## TaCo4Ag (F-43m, cubic), neutral vacancy on the Ag sublattice (V(Ag)), 24-atom cell, from the pure elements
optB86b-vdW results
remark: doubtful: it includes the strain energy of another functional's geometry
energy of formation: 1.99 eV